Simulation summary

formula & system & functional & remark & result \\
\hline
aqueous Si(OH)₃-CH₂SiH₃ + F⁻ reaction (Si-C cleavage, SiC or SiCO cluster model) & 3 further explicit waters, etchant at 1 mol/L, associative path & DLPNO-CCSD(T)/CBS//B3LYP-D4 plus ωB97M-V/SMD solvation & this method missed its lab check & ΔG‡(25 °C, largest rise from reactants or any earlier minimum) 136.8 kJ/mol; base-10 logarithm of the per-bond Eyring rate in s⁻¹ at 25 °C and an etchant concentration of 1 mol L⁻¹ -11.2 \\
HF₂⁻-mediated Si–N bond breaking in the Si(NHSiH₃)F₂-NHSiH₃ cluster model of silicon nitride in water & 3 further explicit waters, etchant at 1 mol/L, associative path & r2SCAN-D4/SMD//B3LYP-D4 & this method missed its lab check; ωB97M-V's Si-N barriers are far below those from measured etch rates & ΔG‡(25 °C, largest rise from reactants or any earlier minimum) 26.2 kJ/mol; base-10 logarithm of the per-bond Eyring rate in s⁻¹ at 25 °C and an etchant concentration of 1 mol L⁻¹ 8.2 \\
hydrolysis of the Si–N bond in the silicon nitride cluster model Si(NH₂)F₂-NHSiH₃ by water in aqueous solution & 3 further explicit waters, in pure water, associative path & ωB97M-V/SMD//B3LYP-D4 & this method missed its lab check; probably overstates the barrier, as another protonated group would leave first; another path, with a much lower barrier, may be taken instead; ωB97M-V's Si-N barriers are far below those from measured etch rates & ΔG‡(25 °C, largest rise from reactants or any earlier minimum) 60.3 kJ/mol; log10 of the Eyring rate constant per bond (s⁻¹) in pure water at 25 °C 2.2 \\
aqueous cleavage of the Hf-N bond of Hf(NH2)3-NHHf(NH2)3 (a cluster model of a nitrogen-rich nitride of Hf) by OH⁻ & 3 further explicit waters, etchant at 1 mol/L, hydrolysis & LC-ωPBE-D3(BJ)/SMD//B3LYP-D4 & this method missed its lab check; the metal has fewer neighbors than in many solids, so may react far more easily than its film; the metal may hold too few waters; ωB97M-V's barriers on metals are below measured ones; forms with a further bridge, which can be much lower, were left out & ΔG‡(25 °C, largest rise from reactants or any earlier minimum) 54.5 kJ/mol; base-10 logarithm of the per-bond Eyring rate in s⁻¹ at 25 °C and an etchant concentration of 1 mol L⁻¹ 3.2 \\
the aqueous cleavage of the Si-H bond of Si(NH2)3-H (a cluster model of hydrogen-rich nitride or polysilazane) by OH⁻ & 3 further explicit waters, etchant at 1 mol/L, associative path & ωB97M-V/C-PCM//B3LYP-D4 & this method missed its lab check & ΔG‡(25 °C, largest rise from reactants or any earlier minimum) 66.2 kJ/mol; base-10 logarithm of the per-bond Eyring rate in s⁻¹ at 25 °C and an etchant concentration of 1 mol L⁻¹ 1.2 \\
the aqueous cleavage of the Ge-Si bond of Ge(SiH3)(OH)2-SiH3 (a cluster model of SiGe) by HO2⁻ (keeping its O-O bond) & 3 further explicit waters, etchant at 1 mol/L, an alternative to the lowest path found, associative path & ωB97M-V/C-PCM//B3LYP-D4 & this method missed its lab check; rough, as a constrained structure stands in for a saddle; ωB97M-V's barriers for Ge and SiGe are far above those from measured etch rates & ΔG‡(25 °C, largest rise from reactants or any earlier minimum) 77.7 kJ/mol \\
aqueous cleavage of the Si-O bond of Si(CH3)3-OSi(OH)3 (a cluster model of a silylated oxide or low-k film) by H2O2 (keeping its O-O bond) & 3 further explicit waters, etchant at 1 mol/L, associative path & ωB97M-V/C-PCM//B3LYP-D4 & this method missed its lab check & ΔG‡(25 °C, largest rise from reactants or any earlier minimum) 153.7 kJ/mol; base-10 logarithm of the per-bond Eyring rate in s⁻¹ at 25 °C and an etchant concentration of 1 mol L⁻¹ -14.1 \\
combined attack of HF(aq) and H₃O⁺(aq) that cleaves the Si–N bond in silicon nitride modeled as the cluster Si(NHSiH₃)(NH₂)₂-NH₂ & 3 further explicit waters, etchant at 1 mol/L, its parts already together, associative path & LC-ωPBE-D3(BJ)/SMD//B3LYP-D4 & this method missed its lab check; ωB97M-V's Si-N barriers are far below those from measured etch rates & ΔG‡(25 °C, largest rise from reactants or any earlier minimum) 37.8 kJ/mol; per-bond log10 TST rate (rate in s⁻¹) for 1 M preassociated etchant at T = 25 °C 6.2 \\